First-principles data

| formula | space group | system | theory | remark | result |
|---|---|---|---|---|---|
| spinel cadmium aluminum oxide | Fd-3m | - | PBEsol | - | theoretical largest energy gap near the Fermi level 2.588 eV; theoretical highest occupied to lowest unoccupied eigenvalue gap 2.588 eV |
| rhombohedral dithallium oxide | R-3m | nanosheet, 2-layer slab | LDA (VWN) | - | electron effective mass m* 0.12 m_e |
| rhombohedral nickel monoaluminide | R-3m | Ni-site Pd, biaxial ε$_{∥}$ = +1.6% in (0001) ({111} in cubic indices), 1/16 substitution | WC | - | DOS within ~0.4 eV of E$_{F}$ 0.493 states/eV per atom |
| rhombohedral Al$_{3}$Ga$_{2}$P$_{4}$As(11-20) surface | R3m | 3.9 Å thick film | PBE | - | E$_{vac}$ − E$_{VBM}$ 5.76 eV |
| Ga5Al3Se8 | P3m1 | Cd substituting for Al (site 2 of 3), 1 in 12 | vdW-DF | doubtful: it includes the strain energy of another functional's geometry | energy of substitution 1.36 eV |
| indium monoantimonide | - | thin film exposing the (110) face, about 9 Å thick, with arsenic in place of the outermost antimony | PBE+D3(BJ) | - | theoretical E$_{g}$ 0.65 eV |
| Al3P2As | Pmn21 | (100) surface, 3.9 Å film | PBE | - | E$_{vac}$ − E$_{VBM}$ 5.91 eV |
| tetragonal FeTiSr$_{2}$O$_{6}$ | P4/mmm | Ti-site In, on 1 of 4 sublattice sites | PBEsol | - | energy of substitution 6.46 eV |